Computed values

With r2SCAN+rVV10 with HSE06 band edges, we obtain for an orthorhombic PtSi(100) contact on trigonal GeO2(10-10) (remark: this method failed a lab check: a barrier's change between two metals on one substrate) a Schottky barrier to the conduction band of 1.37 eV and a Schottky barrier to the valence band of 4.07 eV. With r2SCAN+rVV10 with HSE06 band edges, we obtain for a hexagonal CuS(0001) contact on trigonal GaPO4(0001) (remark: this method failed a lab check: a barrier's change between two metals on one substrate) a Schottky barrier to the conduction band of 3.09 eV and a Schottky barrier to the valence band of 3.62 eV. Calculations on a cubic CoSi(110) contact on rhombohedral BiAlO3(11-20) with r2SCAN+rVV10 with HSE06 band edges (remark: this method failed a lab check: a barrier's change between two metals on one substrate) yield a Schottky barrier to the conduction band of 0.71 eV. With r2SCAN+rVV10 with HSE06 band edges, we obtain for a cubic NiAl(110) contact on cubic PbS(100) (remark: this method failed a lab check: a barrier's change between two metals on one substrate) a Schottky barrier to the conduction band of -0.06 eV.